| crystal | space group | theory | remark | formation energy [eV per atom] |
|---|---|---|---|---|
| Li₃PS₂Se₂ | P2₁ | DFT-PBE | - | -0.84 |
| InCuAg₂ | Pmm2 | SevenNet-l3i5 (machine-learned potential) | - | 0.01 |
| C₇Sn | P3m1 | DFT-PBEsol | - | 0.89 |
| Ca4ZnBi | P4mm | WC | doubtful: it includes the strain energy of another functional's geometry | -0.42 |
| YKS₂ | R3̄m | PET-MAD-S 1.6+D3(BJ) (machine-learned potential) | - | -2.31 |
| AlB₇P₈ | Imm2 | LAK | doubtful: it includes the strain energy of another functional's geometry | 0.06 |
| AlFeLiF₆ | P321 | PBE+U | - | -3.32 |
| SnMoS4 | P3m1 | r2SCAN+rVV10 | - | -0.58 |
| ZnGeN₂ | P6̄m2 | PET-OMAD-S (machine-learned potential) | doubtful: it includes the strain energy of another functional's geometry | 0.61 |
| CdSnBr4 | P4/nmm | rVV10 | - | -0.78 |
| FePt5 | P-3m1 | DFT-PBE | - | -0.08 |
| Al₂IrCo | P4/mmm | BLYP | doubtful: it includes the strain energy of another functional's geometry | -0.78 |
| SrGaGeH | P3m1 | DFT-PBEsol | doubtful: it includes the strain energy of another functional's geometry | -0.53 |
| Ag2AlGaS4 | I-4 | DFT-PBE | - | -0.64 |
| TaFeTe₄ | P2/m | DFT (LDA) | doubtful: it includes the strain energy of another functional's geometry | -0.11 |
| MoSeTe | P6̄m2 | DFT-r2SCAN | doubtful: it includes the strain energy of another functional's geometry | -0.49 |
| Cu₂SiP₂Cl₂ | Fmm2 | PET-OMat-S (machine-learned potential) | - | -0.31 |
| WTa₆C₇ | C2/m | PBEsol+SOC | doubtful: it includes the strain energy of another functional's geometry | -0.51 |
| Sn₆Pt₄CoMg₄ | R3m | DFT-PBE | - | -0.51 |
| PtFe₂ | P3̄m1 | DFT-PBEsol | - | 0.03 |
| TiZrSr₂O₆ | P4/mmm | DFT-PBE | - | -3.17 |
| AuAgSr₂As₂ | P6̄m2 | PET-OMat-S (machine-learned potential) | - | -0.86 |
| B₂NSb | P6̄m2 | rVV10 | - | 1.59 |
| PbZrSr₂O₆ | P4/mmm | DFT-PBEsol | doubtful: it includes the strain energy of another functional's geometry | -2.54 |